Computed values

BaF6NbTa (P312)
functional: PBEsol+DMFT
maximum long-time d-shell magnetic moment in the paramagnetic phase: 0.059 μ_B
maximum short-time (τ = 0) d-shell moment: 1.456 μ_B

NiC2N2SeS (Cm), -1.5% uniaxial strain along [010]
functional: rVV10
lowest Γ-point phonon frequency excluding acoustic modes (imaginary reported as negative): 104.5 1/cm

CdGaInO4 (Imma)
functional: HSE03
calculated direct gap E_g,dir: 2.494 eV

Mg2CdZn2Te5 (R3m)
functional: PET-MAD-S 1.6 (machine-learned potential)
formation enthalpy: -0.77 eV atom⁻¹